Simulation summary

The (110) surface of VMn2As (space group Fm-3m) (16.0 Å film) was studied in DFT-PBEsol (remark: doubtful), where its net moment equals 0.1 μB/atom.

A neutral vacant H site (site 1 of 2) in GeSH2 (space group #8) (36-atom simulation cell, with respect to the elemental phases) was studied in r²SCAN+rVV10, where its defect formation energy equals 1.2 eV.

The (100) surface of Rh2ScSi (space group #139) (8.2-Å-thick slab) was studied in optB88-vdW, where its work function equals 4.2 eV.

Sn incorporated on the Mg sublattice (next to 4 Mg and 4 Zr) in RhZrMg2 (space group #216) (1 out of 16) was studied in MS-PBEl (remark: doubtful: it includes the strain energy of another functional's geometry), where its substitution energy equals -1.1 eV.

Within DFT-PBEsol, a substitutional Zr impurity in Ni (1 out of 27) is found to have a density of states within about 0.4 eV of the Fermi level of 1.480 states/eV per atom, a spin polarisation near the Fermi level of -54.11 %, a net spin moment of the cell of 12.65 μB and a largest spin moment on one atom of 0.604 μB.

Hf incorporated on the Nb sublattice in ZnMoNb2 (space group #123) (1 out of 16) was studied in r²SCAN+SOC, where its density of states within about 0.4 eV of the Fermi level equals 0.530 states/eV per atom.

A two-dimensional crystal of Ge2SeTe (space group #11) (1 layer thick) was studied in rev-vdW-DF2, where its electron affinity equals 3.9 eV.

Co2Ni3 (space group R-3m) was studied in PET-OMat-S (machine-learned potential), where its bulk modulus equals 193 GPa.

Within DFT-r2SCAN, a neutral Sn vacancy in Y2AgSn (space group P4/mmm) (32-atom cell) is found to have a density of states within about 0.4 eV of the Fermi level of 0.791 states/eV per atom.

Within DFT-r2SCAN, the (110) surface of Al2Ni2PtRu (space group #99) (9.9-Å-thick slab) is found to have a mean distance to the nearest neighbour of 2.449 Å, a distance between the film's outermost nuclei of 8.358 Å and a shortest distance between two atoms of 2.308 Å.

Within PBEsol+DMFT, the (101) surface of FeNaP (space group #129) (13.1-Å-thick slab) is found to have a largest lasting moment of a d shell in the paramagnet of 1.367 μB, a largest instantaneous moment of a d shell of 2.033 μB and a mass enhancement of the quasiparticles of 2.744.

Re incorporated on the Si sublattice in Ti5Si3 (space group #193) (1 out of 12) was studied in r²SCAN+D3(BJ)-ATM, where its substitution energy equals 2.5 eV.

Nb substituting for U in UNi2 (space group P63/mmc) (1 in 12) was studied in DFT-r2SCAN (remark: doubtful), where its substitution energy equals 0.4 eV.

Within TM, a neutral Zr vacancy (next to 3 Mg, 12 Ni and 1 Zr) in MgZr3Ni8 (space group Cm) (36-atom cell, from the pure elements) (remark: doubtful: it includes the strain energy of another functional's geometry) is found to have a defect formation energy of 2.5 eV.

Within SevenNet-l3i5 (machine-learned potential), a neutral Cr vacancy (site 1 of 3) in Cr3HfTi2N6 (space group P3m1) (48-atom cell, from the pure elements) is found to have a defect formation energy of 0.2 eV.

A neutral vacant O site (site 1 of 3) in BiTeO3I (space group #14) (simulation box of 24 atoms) was studied in HSE06+D3, where its mean outward shift of the defect site's first shell of neighbours equals -0.194 Å and its largest shift of a host atom equals 0.472 Å.

The (11-20) surface of RbK5P2 (space group P3m1) (8.5 Å film) was studied in vdW-DF-cx (remark: doubtful), where its work function equals 1.1 eV.

The (100) surface of CaRuAsF (space group P4/nmm) (4.0 Å film) was studied in DFT-HSE06, where its calculated smallest direct gap equals 0.869 eV.

As incorporated on the O sublattice (site 3 of 5) in monoclinic Gd2O3 (space group #12) (1 out of 18) was studied in DFT-PBEsol (remark: doubtful: the cells may differ in a second way, such as a distortion that only some of them made, so their differences needn't come from the stated change), where its mean distance from the doped site to its 4 nearest neighbours equals 2.757 Å.

Within PET-OMat-S (machine-learned potential), CuCo (space group #166) is found to have a bulk modulus of 166 GPa.

Within DFT-r2SCAN, Zn incorporated on the Co sublattice in Pd9CoFe2 (space group #123) (1 out of 4) is found to have a net spin moment of the cell of 44.45 μB and a largest spin moment on one atom of 3.557 μB.

Neutral interstitial Ag in AgPt2Mg4 (space group #166) (28-atom simulation cell, with respect to the elemental phases) was studied in DFT-r2SCAN, where its defect formation energy equals 0.0 eV.

Within PBEsol+DMFT, a (001)-oriented film of Al8Rh2Fe (thickness ≈ 11 Å, indices referred to the ordered cell, Si substituted for the outermost Al) is found to have a largest lasting moment of a d shell in the paramagnet of 1.006 μB, a largest instantaneous moment of a d shell of 1.893 μB and a mass enhancement of the quasiparticles of 1.853.

A sheet of MgSnO2 (space group Pmm2) (1 layer) was studied in DFT (LDA), where its calculated smallest direct gap equals 2.317 eV.

W incorporated on the vanadium sublattice in VBaS2O8 (space group #148) (1 out of 4) was studied in DD-RSH-CAM, where its net spin moment of the cell equals 11 μB and its largest spin moment on one atom equals 2.529 μB.

A neutral Sn vacancy (site 2 of 2) in La12InSn3 (space group P4/mmm) (32-atom cell) was studied in DFT-r2SCAN, where its mean outward shift of the defect site's first shell of neighbours equals 0.041 Å and its largest shift of a host atom equals 0.130 Å.

Within r²SCAN+D3(BJ), Te substituting for I in PoSbI (space group C2/m) (1 in 12) is found to have a lattice constant a of 13.93 Å, a lattice constant b of 4.343 Å, a lattice constant c of 9.412 Å, a mean distance from the doped site to its 2 nearest neighbours of 2.908 Å and a change in volume per atom of -0.632 %.

A neutral vacant Mg site (next to 1 Ag, 4 Au, 6 Mg and 3 Rh) in AgAu2RhMg4 (space group #166) (simulation box of 32 atoms) was studied in TPSS, where its density of states within about 0.4 eV of the Fermi level equals 0.355 states/eV per atom.

Within DFT-r2SCAN, Zn incorporated on the Mg sublattice in Sc6Mg2CO (space group #225) (1 out of 6) is found to have a substitution energy of -0.7 eV.

Nb4B7C (space group #187) was studied in DFT (LDA) (remark: doubtful: it includes the strain energy of another functional's geometry), where its energy of mixing from NbB2 and NbC2 in the P63/mmc structure equals -12.09 meV/atom.

Within DFT-r2SCAN, Cu4AlTa (space group #216) is found to have a density of 9.764 g/cm³, a mean distance to the nearest neighbour of 2.540 Å, a lattice constant a of 6.799 Å and a mean distance from Cu to its 6 nearest neighbours of 2.404 Å.

Within DFT-HSE06, Te incorporated on the S sublattice (site 4 of 4) in a sheet of TiHf3S4Se4 (1 out of 12) is found to have an ionization energy of 6.2 eV.